{"formula": "bare TiN(100)", "case": "bis(tert-butylimido)bis(dimethylamido)molybdenum adsorbed on a full inhibitor layer of acetylacetone (enol) (bound by Hacac → C5H7O2* + ½ H2; 3.4 per nm²), less one molecule per cell,, 1.78 nm² cell", "xc": "r2SCAN+rVV10", "nearest-neighbor distance from the molecule's H to surface Ti [Å]": 2.97, "z(Mo, precursor) − z(top heavy atom, undisturbed layer) [Å]": 2.1, "sum of the Bader net atomic charges over the adsorbed molecule [e]": 0.01}